First-principles data

Hf₃MoV₈ (P3m1, #156) was studied in r2SCAN meta-GGA, where its resistivity × MFP, worst axis equals 15.8 ×10⁻¹⁶ Ω m².

Al₈LaNi₄ (I4/mmm, #139) was studied in r2SCAN meta-GGA, where its DOS(EF) equals 0.37 per eV per atom.

BaAm2S4 (Pnma) was studied in r2SCAN+rVV10, where its magnetization M equals 1.7 μB per atom.

Within r2SCAN+rVV10, C₂H₇CeO₈S (P1̄, #2) is found to have an elastic tensor component C24 of 1.0 GPa, an elastic tensor component C25 of 6.5 GPa, an elastic tensor component C26 of -1.3 GPa, an elastic tensor component C34 of 0.4 GPa, an elastic tensor component C35 of 0.0 GPa and an elastic tensor component C36 of 1.8 GPa.

Within r2SCAN meta-GGA, Ag₆MgSn (P4/mmm, #123) is found to have an interband contribution to ε2 at 3 eV of 6.5 and an interband contribution to ε2 at 5 eV of 3.7.

GaLiPd₃ (Cmcm, #63) was studied in r2SCAN meta-GGA, where its mean atomic volume equals 14 Å³/atom.

C₈H₁₂FeK₂N₁₂ (R3̄, #148) was studied in r2SCAN+rVV10, where its formation energy equals -0.2 eV per atom.

Within r2SCAN meta-GGA, LaMg₃Rh₄ (P4/mmm, #123) is found to have an interband contribution to ε2 at 0.5 eV of 31, an interband contribution to ε2 at 0.75 eV of 46, an interband contribution to ε2 at 1 eV of 39, an interband contribution to ε2 at 1.25 eV of 30, an interband contribution to ε2 at 1.5 eV of 25 and an interband contribution to ε2 at 2 eV of 18.